When the (100) face of Zr3GaO (Cmcm) (5.2-Å-thick slab) is calculated with r²SCAN, the DOS within ~0.2 eV of E_F is 0.967 states/eV per atom. We ran HSE06 on the (10-11) face of Ti7Sn4 (R-3m) (9.5-Å-thick slab) and found that its DOS within ~0.2 eV of E_F is 0.633 states/eV per atom. We ran r²SCAN on Sc4Ir2Rh (R-3m) and found that its DOS within ~0.2 eV of E_F is 0.561 states/eV per atom. When the (110) surface of MnPd2Sn (Fm-3m) (8.9 Å film) is calculated with HSE06, the DOS within ~0.2 eV of E_F is 0.333 states/eV per atom and the maximum spin magnetic moment on a single atom is 4.622 Bohr magnetons. When the (110) face of Ta3V (Fm-3m) (6.8-Å-thick slab) is calculated with MVS, the DOS within ~0.2 eV of E_F is 1.312 states/eV per atom. We ran r²SCAN on WCoNi2Si5 (P3m1) and found that its DOS within ~0.2 eV of E_F is 0.265 states/eV per atom. When the (110) face of Zr4NbPd3 (P4/mmm) (12.0-Å-thick slab) is calculated with SG4, the DOS within ~0.2 eV of E_F is 1.199 states/eV per atom. When the (100) face of Sc2Pd2Ag (P4/mbm) (14.7-Å-thick slab) is calculated with r²SCAN (remark: doubtful), the DOS within ~0.2 eV of E_F is 0.734 states/eV per atom. When the (001) face of Ir6CoGa5 (Immm) (6.4-Å-thick slab) is calculated with r²SCAN (remark: doubtful), the DOS within ~0.2 eV of E_F is 0.605 states/eV per atom and the maximum spin magnetic moment on a single atom is 2.146 Bohr magnetons. We ran PBEsol on the (10-10) face of DyAgPb (P63mc) (4.1-Å-thick slab) and found that its DOS within ~0.2 eV of E_F is 3.396 states/eV per atom, its spin polarisation near the Fermi level is -67.75 % and its maximum spin magnetic moment on a single atom is 4.566 Bohr magnetons. We ran PBEsol on the (100) face of BaMgAg (P4/nmm) (11.7-Å-thick slab) (remark: doubtful) and found that its DOS within ~0.2 eV of E_F is 0.757 states/eV per atom. We ran SG4 on the (11-20) surface of CaAu2Al (R-3m) (6.7 Å film) (remark: doubtful) and found that its DOS within ~0.2 eV of E_F is 0.402 states/eV per atom.